Crystal, Symmetry, Method, Shallow-donor binding energy in the hydrogenic effective-mass approximation [meV], Effective Bohr radius of a hydrogenic donor [Å], Total (electronic + ionic) dielectric constant ε_0 for screening of a point charge
Zn2GeTe4, I-4, r2SCAN+rVV10, 31.9, 17.5, 12.9
cadmium germanium diphosphide chalcopyrite, -, r²SCAN, 8.2, 66.5, 13.2
Li2In2SiSe6, Cc, r2SCAN+rVV10, 54.7, 13.7, 9.7
InSiS3, P-31m, r2SCAN+rVV10, 31.1, 22.2, 10.5
Ga2SnI8, C2/m, r2SCAN+rVV10, 226.09, 4.7, 7.3
Mg2CdZn2S5, I-4m2, r²SCAN, 58.6, 15.9, 7.7
MgP2, Pna21, r²SCAN, 141.2, 6.0, 8.5
Be2SnSiP4, I-4, r²SCAN, 41.2, 15.8, 11.0
MgSnP2, I-42d, r²SCAN, 21.5, 31.4, 10.6
Na2In2GeSe6, Cc, r2SCAN+rVV10, 67.4, 12.2, 8.9
RbLi3Se2, C2/m, r2SCAN+rVV10, 74.5, 11.6, 8.8
Ba4Si2Te5Se3, P1, r2SCAN+rVV10, 118.6, 4.89, 12.3
Mg2GeO4, Pnma, r²SCAN, 131.0, 7.5, 7.4
chalcopyrite magnesium silicon arsenide, -, r²SCAN, 42.2, 15.7, 10.9
sodium metagermanate, Cmc21, r²SCAN, 267.4, 5.2, 5.6
Sr3Si2As4, C2/c, r2SCAN+rVV10, 40.4, 11.8, 14.3
melilite-type Ba2MgGe2O7, -, r²SCAN, 120.0, 7.5, 8.5
wurtzite-derived magnesium germanium nitride, -, r²SCAN, 52.2, 15.8, 8.7
BeSnP2, I-42d, r²SCAN, 44.3, 13.2, 11.8
Mg4ZnSe5, Cmc21, r2SCAN+rVV10, 60.2, 16.8, 7.1
CdZn2Se3, Cc, r²SCAN, 17.1, 42.7, 9.8
MgCdSi2P4, I-4, r²SCAN, 47.1, 13.8, 11.0
K2AgP, Cmcm, r²SCAN, 75.2, 9.4, 10.4
CaAl2Si2-type BaMg2As2, P-3m1, r²SCAN, 41.2, 11.7, 14.3